Calculated properties

compound & space group & method & remark & theoretical band-gap energy [eV] \\
\hline
RbZnP & P$\bar{6}$m2 & HSE06 hybrid DFT & - & 1.46 \\
SbSeS$_5$ & P1 & HSE06 hybrid DFT & - & 2.38 \\
Rb$_2$BiCo$_3$F$_{12}$ & C2/m & r2SCAN+U & - & 0.47 \\
Sr$_4$CoRuO$_8$ & Cmmm & r2SCAN+U & - & 1.23 \\
La6P5F & C2/m & HSE06 hybrid DFT & - & 0.00 \\
Sc$_2$SnGe & P2$_1$/m & r2SCAN meta-GGA & - & 0.00 \\
Co2MnSe4 & Fd-3m & HSE06 hybrid DFT & - & 1.29 \\
CuCrP$_2$S$_6$ (CCPS) & P2$_1$/c & HSE06 hybrid DFT & - & 2.31 \\
Rb$_2$NaSrCl$_5$ & Cmc2$_1$ & HSE06 hybrid DFT & - & 6.22 \\
AgHBr & Fmmm & HSE06 hybrid DFT & - & 3.19 \\
AgNpH$_2$Cl$_8$ & P$\bar{1}$ & HSE06 hybrid DFT & - & 1.54 \\
K$_2$PdBrCl$_3$ & Amm2 & HSE06 hybrid DFT & - & 2.73 \\
Ba2PuHfO6 & R-3 & r2SCAN meta-GGA & - & 1.26 \\
NiCo$_2$FeSe$_6$ & R3 & HSE06 hybrid DFT & - & 0.00 \\
CoPaTe$_2$ & R3m & HSE06 hybrid DFT & - & 0.74 \\
ErFe2B2 & I4/mmm & r2SCAN meta-GGA & 4f levels left out & 0.00 \\